Computed values

According to r2SCAN+D3(BJ), ZnMgCl$_4$ (C2/m, #12) (remark: doubtful: it includes the strain energy of another functional's geometry) has an E$_f$ of -1.80 eV/atom.
According to MACE-MPA-0 (machine-learned potential), Zn$_3$Cd$_2$MgO$_6$ (P31m, #157) has an E$_f$ of -1.61 eV/atom.
At the r2SCAN level, NbTa$_4$C$_5$ (C2/m, #12) (remark: doubtful: it includes the strain energy of another functional's geometry) shows an E$_f$ of -0.74 eV/atom.
At the SevenNet-l3i5 (machine-learned potential) level, RbKCs$_2$S$_6$ (Cm, #8) shows an E$_f$ of -0.83 eV/atom.
According to MACE-MPA-0 (machine-learned potential), a 2D sheet of SnTaZrSe$_2$S$_4$ has an E$_f$ of -0.92 eV/atom.
According to PBE, heideite (Ti$_2$FeS$_4$) has an E$_f$ of -1.15 eV/atom.
At the PET-OMAD-S (machine-learned potential) level, Al$_3$GaPSbAs$_2$ (Pm, #6) shows an E$_f$ of -0.32 eV/atom.
According to PBE, NbScSi$_2$ (Pmc2$_1$, #26) has an E$_f$ of -0.73 eV/atom.